Simulation summary

With PET-OMAD-S (machine-learned potential), we obtain for the (001) surface of V3Zn2N in P4132 (6.5 Å film) a surface energy of 2.75 J/m2.
With r²SCAN, we obtain for NbPdSi (010) in Pnma (5.6 Å slab) a surface energy of 2.44 J/m2.